formula, case, method, remark, result
normal spinel magnesium aluminum oxide, F_i, DD-RSH-CAM, -, "distance from the F atom to its nearest neighbour, Mg (charge -1) 1.75 Å"
MgO (magnesia), F_i, HSE06, the guest may have taken a host atom's site, "distance from the F atom to its nearest neighbour, Mg (charge +1) 2.10 Å"